Simulation summary

An Ag atom occupying a Ta lattice site (Ag_Ta) in LiNbO3-type LiTaO₃ was studied in r2SCAN (remark: the spin is unsure), where its m_loc(Ag), q = +4, PAW-sphere projection equals 0.19 μ_B, its m_loc(Ag), q = -1, PAW-sphere projection equals 0.33 μ_B, its m_loc(Ag), q = -2, PAW-sphere projection equals 0.78 μ_B and its m_loc(Ag), q = -3, PAW-sphere projection equals 0.49 μ_B.